{"compound": "a-InGaO (In:Ga = 3:1)", "system": "O atom (bonded to 3 In and 1 Ga; 3.42 Å from the defect) at an O vacancy (charge 0; the missing O was bonded to 4 In; nearest metals In at 1.8 Å, In at 2.0 Å, In at 2.4 Å, In at 2.6 Å and In at 3.3 Å)", "method": "r2SCAN meta-GGA", "remark": "such values missed their lab check; a learned potential made the glass; it may ionize in a larger cell; the sign means little, as η is near 1", "C_Q(¹⁷O) [MHz]": 1.43, "electric-field-gradient (EFG) asymmetry η": 0.92}
{"compound": "a-InZnO (In:Zn = 2:1)", "system": "O atom (bonded to 2 In and 2 Zn; 2.79 Å from the defect) at an O vacancy holding one H (charge +1; as H on metal; the missing O was bonded to 3 In and 1 Zn; nearest metals In at 1.9 Å, In at 2.3 Å, In at 2.3 Å, Zn at 2.7 Å and In at 3.3 Å)", "method": "HSE06 on r2SCAN geometries", "remark": "such values missed their lab check; a learned potential made the glass", "C_Q(¹⁷O) [MHz]": 1.98}
{"compound": "amorphous In-Ga-Zn oxide (In:Ga:Zn = 4:1:1)", "system": "O atom (bonded to 1 In, 1 Ga and 2 Zn; 3.90 Å from the defect) at interstitial H (charge -1; as a hydroxyl; nearest metals Zn at 2.4 Å, In at 2.7 Å, In at 3.1 Å, Ga at 3.1 Å and Ga at 3.2 Å)", "method": "LAK on r2SCAN geometries", "remark": "such values missed their lab check; a learned potential made the glass; it may ionize in a larger cell; metals trap two of the electrons, and in HSE06 such forms are almost never as stable as charge +1; includes a lasting rearrangement of the glass", "C_Q(¹⁷O) [MHz]": -3.30}
{"compound": "amorphous In-Ga-Zn oxide (In:Ga:Zn = 3:1:1)", "system": "O atom (bonded to 4 In; 3.20 Å from the defect) at an O vacancy (charge 0; the missing O was bonded to 4 In; nearest metals In at 1.8 Å, In at 2.1 Å, In at 2.4 Å, In at 2.6 Å and In at 3.8 Å)", "method": "HSE06 on r2SCAN geometries", "remark": "such values missed their lab check; a learned potential made the glass", "C_Q(¹⁷O) [MHz]": 2.87}
{"compound": "amorphous phase of In-Ga-Zn-O with 1:2:1 cation stoichiometry", "system": "O atom (bonded to 2 In and 1 Ga at 1.85 to 2.11 Å), defect-free quenched configuration #6", "method": "LAK on r2SCAN geometries", "remark": "such values missed their lab check; a learned potential made the glass", "C_Q(¹⁷O) [MHz]": 3.50}
{"compound": "Ga2O3 with an amorphous structure", "system": "O atom (bonded to 3 Ga at 1.86 to 1.94 Å) (the lower in coupling of 2 such), defect-free quenched configuration #6", "method": "r2SCAN with semicore states", "remark": "such values missed their lab check; a learned potential made the glass", "C_Q(¹⁷O) [MHz]": 5.41}
{"compound": "a-InGaO (In:Ga = 2:1)", "system": "O atom (bonded to 2 In and 2 Ga; to 2 In and 1 Ga without the defect; 3.62 Å from the defect) at interstitial H (charge +1; as a hydroxyl; nearest metals Ga at 2.4 Å, In at 2.6 Å, Ga at 2.9 Å, In at 2.9 Å and In at 3.1 Å)", "method": "r2SCAN meta-GGA", "remark": "such values missed their lab check; a learned potential made the glass", "C_Q(¹⁷O) [MHz]": -3.63, "electric-field-gradient (EFG) asymmetry η": 0.64}
{"compound": "amorphous In-Ga-Zn oxide (In:Ga:Zn = 1:4:1)", "system": "O atom (bonded to 1 Ga and 2 Zn; 3.16 Å from the defect) at an O vacancy holding two H (charge 0; as two H on metals; the missing O was bonded to 3 Ga and 1 Zn; nearest metals Ga at 1.7 Å, Ga at 2.0 Å, Ga at 2.4 Å, Zn at 2.7 Å and Ga at 3.5 Å)", "method": "r2SCAN meta-GGA", "remark": "such values missed their lab check; a learned potential made the glass", "C_Q(¹⁷O) [MHz]": 4.53, "electric-field-gradient (EFG) asymmetry η": 0.43}
{"compound": "a-GaZnO (Ga:Zn = 5:1)", "system": "O atom (bonded to 2 Ga and 1 Zn; 3.85 Å from the defect) at two interstitial H from a split H2 (charge 0; as one H on metal and a hydroxyl; the metals nearest to either H are Ga at 1.6 Å, Ga at 2.4 Å, Ga at 2.5 Å, Zn at 2.8 Å and Ga at 3.0 Å)", "method": "r2SCAN meta-GGA", "remark": "such values missed their lab check; a learned potential made the glass", "C_Q(¹⁷O) [MHz]": 5.59, "electric-field-gradient (EFG) asymmetry η": 0.40}
{"compound": "a-InZnO (In:Zn = 5:1)", "system": "O atom (bonded to 3 In and 1 Zn; 2.69 Å from the defect) at an O vacancy with one H 3.4 Å away (charge -1; as H on metal; the missing O was bonded to 3 In and 1 Zn; the metals nearest to the vacant site are In at 1.7 Å, In at 2.0 Å, In at 2.4 Å, In at 2.5 Å and Zn at 3.7 Å)", "method": "HSE06 on r2SCAN geometries", "remark": "such values missed their lab check; a learned potential made the glass; the structure isn't a minimum in HSE06; it may ionize in a larger cell; metals trap two of the electrons, and in HSE06 such forms are almost never as stable as charge +1", "C_Q(¹⁷O) [MHz]": -1.92}
{"compound": "a-InZnO (In:Zn = 1:3)", "system": "O atom (bonded to 1 In and 3 Zn; 3.98 Å from the defect) at interstitial H (charge -1; as a hydroxyl; nearest metals Zn at 2.5 Å, Zn at 2.6 Å, Zn at 2.7 Å, Zn at 2.7 Å and In at 2.9 Å)", "method": "HSE06 on r2SCAN geometries", "remark": "such values missed their lab check; a learned potential made the glass; it may ionize in a larger cell; metals trap two of the electrons, and in HSE06 such forms are almost never as stable as charge +1; includes a lasting rearrangement of the glass", "C_Q(¹⁷O) [MHz]": -2.14}
{"compound": "low-density a-InGaZnO4 (ρ = 5.53 g/cm³)", "system": "O atom (bonded to 1 In and 2 Ga; 3.71 Å from the defect) at interstitial H (charge +1; as a hydroxyl; nearest metals In at 2.5 Å, In at 2.6 Å, Ga at 2.9 Å, In at 3.2 Å and In at 3.5 Å)", "method": "r2SCAN meta-GGA", "remark": "such values missed their lab check; a learned potential made the glass; the sign means little, as η is near 1", "C_Q(¹⁷O) [MHz]": 5.12, "electric-field-gradient (EFG) asymmetry η": 0.96}
{"compound": "amorphous phase of In-Ga-Zn-O with 2:1:3 cation stoichiometry", "system": "O atom (bonded to 2 Ga and 1 Zn; 3.36 Å from the defect) at interstitial H (charge -1; as a hydroxyl; nearest metals Zn at 2.3 Å, Zn at 2.3 Å, Zn at 2.5 Å, Zn at 2.6 Å and Zn at 2.8 Å)", "method": "LAK on r2SCAN geometries", "remark": "such values missed their lab check; a learned potential made the glass; metals trap two of the electrons, and in HSE06 such forms are almost never as stable as charge +1; includes a lasting rearrangement of the glass", "C_Q(¹⁷O) [MHz]": 4.58}
{"compound": "amorphous Ga-Zn oxide (Ga:Zn = 2:1)", "system": "O atom (bonded to 3 Ga and 1 Zn; 2.77 Å from the defect) at an O vacancy (charge +2; the missing O was bonded to 3 Ga and 1 Zn; nearest metals Ga at 2.4 Å, Ga at 2.4 Å, Ga at 2.5 Å, Zn at 2.7 Å and Zn at 3.0 Å)", "method": "LAK on r2SCAN geometries", "remark": "such values missed their lab check; a learned potential made the glass; includes a lasting rearrangement of the glass", "C_Q(¹⁷O) [MHz]": 3.56}
{"compound": "a-InZnO (In:Zn = 1:1)", "system": "O atom (bonded to 2 In and 2 Zn; 3.54 Å from the defect) at an O vacancy with one H 2.0 Å away (charge -1; as H on metal; the missing O was bonded to 1 In and 3 Zn; the metals nearest to the vacant site are In at 1.6 Å, Zn at 1.9 Å, Zn at 2.1 Å, Zn at 2.6 Å and Zn at 3.3 Å)", "method": "HSE06 on r2SCAN geometries", "remark": "such values missed their lab check; a learned potential made the glass; it may ionize in a larger cell; metals trap two of the electrons, and in HSE06 such forms are almost never as stable as charge +1; the sign means little, as η is near 1", "C_Q(¹⁷O) [MHz]": 1.74}
{"compound": "amorphous phase of In-Ga-Zn-O with 2:3:1 cation stoichiometry", "system": "O atom (bonded to 1 In and 3 Ga; to 3 Ga without the defect; 2.70 Å from the defect) at an O vacancy holding one H (charge -1; as H on metal; the missing O was bonded to 2 In and 2 Ga; nearest metals In at 1.6 Å, In at 2.1 Å, Ga at 2.2 Å, Ga at 2.3 Å and Zn at 3.4 Å)", "method": "r2SCAN meta-GGA", "remark": "such values missed their lab check; a learned potential made the glass; metals trap two of the electrons, and in HSE06 such forms are almost never as stable as charge +1", "C_Q(¹⁷O) [MHz]": 3.47, "electric-field-gradient (EFG) asymmetry η": 0.20}
{"compound": "a-InGaO (In:Ga = 1:2)", "system": "O atom (bonded to 2 In and 1 Ga; 3.49 Å from the defect) at an O vacancy holding one H (charge +1; as H on metal; the missing O was bonded to 1 In and 2 Ga; nearest metals Ga at 1.9 Å, In at 2.3 Å, Ga at 2.5 Å, Ga at 2.8 Å and Ga at 3.5 Å)", "method": "r2SCAN meta-GGA", "remark": "such values missed their lab check; a learned potential made the glass", "C_Q(¹⁷O) [MHz]": 4.84, "electric-field-gradient (EFG) asymmetry η": 0.36}
{"compound": "a-GaZnO (Ga:Zn = 1:1)", "system": "O atom (bonded to 2 Ga and 1 Zn; 2.37 Å from the defect) at an O vacancy (charge +2; the missing O was bonded to 2 Ga and 1 Zn; nearest metals Ga at 1.8 Å, Zn at 2.5 Å, Ga at 2.6 Å, Ga at 2.7 Å and Ga at 3.4 Å)", "method": "HSE06 on r2SCAN geometries", "remark": "such values missed their lab check; a learned potential made the glass; includes a lasting rearrangement of the glass", "C_Q(¹⁷O) [MHz]": 5.20}
{"compound": "amorphous phase of In-Ga-Zn-O with 2:1:2 cation stoichiometry", "system": "O atom (bonded to 1 In and 3 Zn at 1.89 to 2.18 Å), defect-free quenched configuration #7", "method": "LAK on r2SCAN geometries", "remark": "such values missed their lab check; a learned potential made the glass; the sign means little, as η is near 1", "C_Q(¹⁷O) [MHz]": -1.65}
{"compound": "amorphous Ga-Zn oxide (Ga:Zn = 1:5)", "system": "O atom (bonded to 2 Ga and 1 Zn; 2.72 Å from the defect) at an O vacancy holding one H (charge -1; as H on metal; the missing O was bonded to 2 Ga and 1 Zn; nearest metals Ga at 1.4 Å, Ga at 1.6 Å, Zn at 1.7 Å, Zn at 3.2 Å and Zn at 3.3 Å)", "method": "LAK on r2SCAN geometries", "remark": "such values missed their lab check; a learned potential made the glass; it may ionize in a larger cell; metals trap two of the electrons, and in HSE06 such forms are almost never as stable as charge +1", "C_Q(¹⁷O) [MHz]": 4.57}
{"compound": "amorphous In-Ga oxide (In:Ga = 1:5)", "system": "O atom (bonded to 1 In and 2 Ga; 3.22 Å from the defect) at an O vacancy (charge +2; the missing O was bonded to 3 Ga; nearest metals Ga at 1.8 Å, Ga at 2.3 Å, Ga at 2.4 Å, Ga at 2.5 Å and In at 3.5 Å)", "method": "r2SCAN meta-GGA", "remark": "such values missed their lab check; a learned potential made the glass", "C_Q(¹⁷O) [MHz]": 5.84, "electric-field-gradient (EFG) asymmetry η": 0.13}
{"compound": "a-InZnO (In:Zn = 1:5)", "system": "O atom (bonded to 1 In and 3 Zn; 3.71 Å from the defect) at interstitial H (charge -1; as H on metal; nearest metals Zn at 1.6 Å, Zn at 1.7 Å, Zn at 2.9 Å, Zn at 3.2 Å and Zn at 3.2 Å)", "method": "r2SCAN meta-GGA", "remark": "such values missed their lab check; a learned potential made the glass; usually not the lowest form at this charge; includes a lasting rearrangement of the glass", "C_Q(¹⁷O) [MHz]": 2.35, "electric-field-gradient (EFG) asymmetry η": 0.63}
{"compound": "amorphous phase of In-Ga-Zn-O with 1:1:4 cation stoichiometry", "system": "O atom (bonded to 2 In and 2 Zn; 3.70 Å from the defect) at interstitial H (charge +1; as a hydroxyl; nearest metals Zn at 2.4 Å, Zn at 2.5 Å, Zn at 2.5 Å, Zn at 2.7 Å and In at 3.2 Å)", "method": "r2SCAN meta-GGA", "remark": "such values missed their lab check; a learned potential made the glass", "C_Q(¹⁷O) [MHz]": -2.75, "electric-field-gradient (EFG) asymmetry η": 0.78}
{"compound": "amorphous In-Ga-Zn oxide (In:Ga:Zn = 3:1:2)", "system": "O atom (bonded to 1 In, 1 Ga and 1 Zn; 2.89 Å from the defect) at an O vacancy holding one H (charge +1; as H on metal; the missing O was bonded to 3 In and 1 Ga; nearest metals Ga at 1.9 Å, In at 2.2 Å, In at 2.3 Å, In at 2.7 Å and Zn at 3.0 Å)", "method": "HSE06 on r2SCAN geometries", "remark": "such values missed their lab check; a learned potential made the glass", "C_Q(¹⁷O) [MHz]": 6.06}
{"compound": "amorphous In2O3", "system": "O atom (bonded to 4 In; 2.84 Å from the defect) at an O vacancy (charge +2; the missing O was bonded to 4 In; nearest metals In at 2.1 Å, In at 2.3 Å, In at 2.6 Å, In at 2.7 Å and In at 3.3 Å)", "method": "LAK on r2SCAN geometries", "remark": "such values missed their lab check; a learned potential made the glass", "C_Q(¹⁷O) [MHz]": -2.79}
{"compound": "amorphous phase of In-Ga-Zn-O with 1:1:2 cation stoichiometry", "system": "O atom (bonded to 2 In, 1 Ga and 1 Zn; 3.22 Å from the defect) at an O vacancy (charge +2; the missing O was bonded to 1 Ga and 3 Zn; nearest metals Zn at 1.7 Å, Zn at 2.4 Å, Ga at 2.4 Å, Zn at 3.0 Å and Ga at 3.3 Å)", "method": "r2SCAN meta-GGA", "remark": "such values missed their lab check; a learned potential made the glass; includes a lasting rearrangement of the glass; the sign means little, as η is near 1", "C_Q(¹⁷O) [MHz]": 1.90, "electric-field-gradient (EFG) asymmetry η": 0.90}
{"compound": "amorphous phase of In-Ga-Zn-O with 10:1:1 cation stoichiometry", "system": "O atom (bonded to 2 In and 1 Ga; 2.74 Å from the defect) at two interstitial H from a split H2 (charge 0; as one H on metal and a hydroxyl; the metals nearest to either H are In at 1.9 Å, In at 2.0 Å, In at 2.5 Å, In at 2.6 Å and In at 2.7 Å)", "method": "HSE06 on r2SCAN geometries", "remark": "such values missed their lab check; a learned potential made the glass", "C_Q(¹⁷O) [MHz]": 5.12}
{"compound": "a-InGaO (In:Ga = 1:1)", "system": "O atom (bonded to 3 In and 1 Ga at 1.93 to 2.33 Å), defect-free quenched configuration #7", "method": "LAK on r2SCAN geometries", "remark": "such values missed their lab check; a learned potential made the glass", "C_Q(¹⁷O) [MHz]": 2.85}